DFT results

## unsupported (1̄11) nanosheet comprising 6 cationic layers of m-ZrO₂ (P21/c), bare, doped with 1 N for O and 1 F for O per 44 Å² cell, dopants in the second cation layer
r2SCAN+rVV10 results
remark: not checked against measurements
solution energy of N taking up HF and NH₃ and giving off H₂O: 1.556 eV per N
vacuum-level offset of the doped film minus that of the undoped film (dopant-side face relative to the opposite face): 0.08 eV

## substrate-free HfO₂ film with a thickness of 6 cation layers, cut parallel to the (111) plane of the polar Pca21 crystal, polar axis c, with 1 × (OH⁻ added on the positive face and H⁺ added on the negative face), doped with 2 N for O and 1 O vacancy per 45 Å² cell, dopants in the outermost cation layer at the polarization's negative face
PBEsol on r2SCAN+rVV10 geometries results
remark: not checked against measurements; includes a lasting rearrangement of the host
energy to dissolve nitrogen, consuming NH₃ and producing H₂O: 2.254 eV per N

## freestanding ZnO thin film with (101̄0) orientation and 6 cation layers derived from the wurtzite structure (P63mc), 2×1 surface cell, unpassivated, 2 N substituting O plus 1 O vacancy per 34 Å² cell, dopants in the outermost cation layer
r2SCAN+rVV10 results
remark: not checked against measurements
energy to dissolve nitrogen, consuming NH₃ and producing H₂O: 2.205 eV per N
vacuum-level offset of the doped film minus that of the undoped film (dopant-side face relative to the opposite face): -0.57 eV